| crystal | space group | measured | method | result |
|---|---|---|---|---|
| BiO(NO₃) (bismuthyl nitrate) | Pcca, no. 54 | BiO(NO3) (phase not stated): density = 4.93 g/cm³ (298 K) | optB86b-vdW | ρ_calc 6.30 g/cm3; signed distance to the hull of all other phases (positive above) -33 meV per atom |
| Rb4Nb4SbO6(B2O5)3(BO3) | P1 | - | r2SCAN | ρ_calc 3.78 g/cm3; signed distance to the hull of all other phases (positive above) 17 meV per atom; E_coh 6.18 eV per atom |
| Ga₂O₃ (gallium sesquioxide) | C2/m, no. 12 | Ga2O3 (α, R-3c): density = 6.46 g/cm³ | HSE06 | ρ_calc 5.99 g/cm3; signed distance to the hull of all other phases (positive above) 43 meV per atom |
| CsRb3MgI6 | R-3c | - | r2SCAN+rVV10 | ρ_calc 4.00 g/cm3; signed distance to the hull of all other phases (positive above) 18 meV per atom; E_coh 2.84 eV per atom |
| Sc3Pt5Bi4 | P-43m | - | r2SCAN+rVV10 | ρ_calc 12.08 g/cm3; signed distance to the hull of all other phases (positive above) 211 meV per atom; E_coh 5.15 eV per atom; DOS(EF) 0.93 per eV per atom |
| WP (tungsten monophosphide) | P6̄m2, no. 187 | WP (MnP-type, Pnma): density = 12.3 g/cm³ | r2SCAN | ρ_calc 12.34 g/cm3; signed distance to the hull of all other phases (positive above) -94 meV per atom; E_coh 6.10 eV per atom; DOS(EF) 0.36 per eV per atom |
| ordered CsGa₀.₅Al₀.₅Te₂ | C2, no. 5 | - | r2SCAN+rVV10 | ρ_calc 4.55 g/cm3; signed distance to the hull of all other phases (positive above) 22 meV per atom; E_coh 3.22 eV per atom |
| Co₂BeAl intermetallic | Fm3̄m, no. 225 | - | r2SCAN | ρ_calc 6.39 g/cm3; signed distance to the hull of all other phases (positive above) 42 meV per atom; E_coh 4.53 eV per atom; DOS(EF) 0.33 per eV per atom |